Simulation summary

crystal & space group & case & theory & IP [eV] \\
\hline
Li$_2$HgGeSe$_4$ & I$\bar{4}$2m, no. 121 & (101) face & r²SCAN & 5.2 \\
Zn$_2$Sn$_2$Sb$_3$N & C2, no. 5 & (001) face & r²SCAN & 4.6 \\